First-principles data

amorphous Ga2O3, Ga atom (neighbours O at 1.83, 1.85, 1.86, 1.93 and 2.31 Å; nearest metal Ga at 2.94 Å; 1.93 Å from the defect) at an O vacancy (charge +2; the missing O was bonded to 3 Ga; nearest metals Ga at 1.9 Å, Ga at 2.2 Å, Ga at 2.9 Å, Ga at 3.0 Å and Ga at 3.2 Å) by HSE06 ΔSCF on r2SCAN geometries (remark: not checked against measurements; a learned potential made the glass; includes a lasting rearrangement of the glass; without the cell's charged background, about 0.2 eV higher per unit of positive charge) => core-level Ga 2p binding-energy shift (relative to its element's mean in the defect-free film) 0.47 eV